Simulation summary

Task: estimate the WC result for orthorhombic MgAlGaO4 in Cmc2_1, no. 36 (remark: doubtful: it includes the strain energy of another functional's geometry).
Answer: E_mix (ref. MgAl2O4 and MgGa2O4, both Cmcm) 6.942 meV per atom